the (V_O + H) complex near the SiO2/Si0.75Ge0.25(001) interface with Si0.75Ge0.25 coherently strained to Si (0.3 Å from interface 1 on the Si0.75Ge0.25 side) was studied in HISS (remark: one site in one model; the same calculation in HSE06 missed its lab check), where its transition level above valence band of Si0.75Ge0.25 (+1/0) equals 0.68 eV and its transition level above valence band of Si0.75Ge0.25 (0/-1) equals 1.03 eV.

Within TASK, N on Si's site with added H near the interface of pseudomorphic Si0.75Ge0.25 on Si(001) (7.9 Å from interface 1 on the Si0.75Ge0.25 side) (remark: one site in one model; one charge is only metastable; the passivant doesn't stay bonded at the defect; the same calculation in HSE06 missed its lab check) is found to have a transition level above valence band of Si0.75Ge0.25 (+1/0) of -0.63 eV and a transition level above valence band of Si0.75Ge0.25 (0/-1) of 1.16 eV.

Within DFT (r2SCAN), Au on Si's site near the interface of HfO2/SiO2 on Si0.75Ge0.25(001) strained to Si (3.0 Å into the Si0.75Ge0.25 from interface 1, the upper (001) face of Si0.75Ge0.25 against SiO2) (remark: one site in one model; one charge is only metastable) is found to have a transition level above valence band of Si0.75Ge0.25 (-1/-2) of 0.61 eV.